{"formula": "Zn2Ni6N", "sg": "P4/mmm, tetragonal", "case": "zinc-site mercury, 1 out of 8", "xc": "r2SCAN", "N(E) within ~0.4 eV of EF [states/eV per atom]": 0.736}
{"formula": "V2NbTa2C5", "sg": "R3m", "xc": "PBEsol", "N(E) within ~0.4 eV of EF [states/eV per atom]": 0.437}
{"formula": "Mo4Cr3", "sg": "Cmmm", "case": "W substituting for Mo (14-fold site), 1 in 16", "xc": "r²SCAN+SOC", "N(E) within ~0.4 eV of EF [states/eV per atom]": 0.883}
{"formula": "Ti3C2O", "sg": "C2/m, monoclinic", "case": "titanium-site tin (site 1 of 2), 1 out of 18", "xc": "r2SCAN", "N(E) within ~0.4 eV of EF [states/eV per atom]": 0.332}
{"formula": "ZnAu5Pd2", "sg": "Pbam, orthorhombic", "case": "neutral gold-on-palladium antisite, periodic cell with 32 atoms", "xc": "HISS", "N(E) within ~0.4 eV of EF [states/eV per atom]": 0.200}
{"formula": "CoFe3Nb2", "sg": "R-3m, rhombohedral", "case": "cobalt-site manganese, 1 out of 4", "xc": "HSE06", "N(E) within ~0.4 eV of EF [states/eV per atom]": 0.588, "spin polarization around the Fermi energy [%]": 51.75, "net μ_spin per cell [Bohr magnetons]": 41.47, "max. atomic spin moment ms [Bohr magnetons]": 3.660}
{"formula": "VMnRbBr6", "sg": "P312, trigonal", "case": "neutral vanadium interstitial, periodic cell with 27 atoms", "xc": "r2SCAN", "N(E) within ~0.4 eV of EF [states/eV per atom]": 0.400, "spin polarization around the Fermi energy [%]": 100, "net μ_spin per cell [Bohr magnetons]": 26, "max. atomic spin moment ms [Bohr magnetons]": 4.583}
{"formula": "CdFe2Mn2Ta", "sg": "C2, monoclinic", "xc": "PBEsol", "N(E) within ~0.4 eV of EF [states/eV per atom]": 0.957, "spin polarization around the Fermi energy [%]": 22.49, "max. atomic spin moment ms [Bohr magnetons]": 1.446, "formation energy referenced to the F-43m phases of TaFe4Cd and TaMn4Cd [meV/atom]": 7.433}